First-principles data

Mg2Ag2Au3 (space group C2/m) by r2SCAN -> free-carrier plasma frequency 6.81 eV, square root of the mean-square Fermi velocity 11.4 ×10⁵ m/s, ρ0λ product 12.6 ×10⁻¹⁶ Ω m², minimum plasma energy ħω_p 6.11 eV, maximum plasma frequency 7.63 eV, resistivity × MFP along the best axis 10.3 ×10⁻¹⁶ Ω m²
Sr2NiIr3Ga4 (space group P-4m2) by r2SCAN -> free-carrier plasma frequency 3.58 eV, square root of the mean-square Fermi velocity 4.89 ×10⁵ m/s, ρ0λ product 19.5 ×10⁻¹⁶ Ω m², minimum plasma energy ħω_p 3.10 eV, maximum plasma frequency 3.79 eV, resistivity × MFP along the best axis 17.1 ×10⁻¹⁶ Ω m²
Fe2TiGe (space group P4/mmm) by r2SCAN -> free-carrier plasma frequency 4.38 eV, square root of the mean-square Fermi velocity 4.60 ×10⁵ m/s, ρ0λ product 12.9 ×10⁻¹⁶ Ω m², minimum plasma energy ħω_p 4.00 eV, maximum plasma frequency 5.07 eV, resistivity × MFP along the best axis 10.2 ×10⁻¹⁶ Ω m²
hexagonal B₂Co₃Gd (space group P6/mmm) by r2SCAN -> free-carrier plasma frequency 3.06 eV, square root of the mean-square Fermi velocity 3.26 ×10⁵ m/s, ρ0λ product 19.1 ×10⁻¹⁶ Ω m², minimum plasma energy ħω_p 2.09 eV, maximum plasma frequency 4.40 eV, resistivity × MFP along the best axis 9.50 ×10⁻¹⁶ Ω m²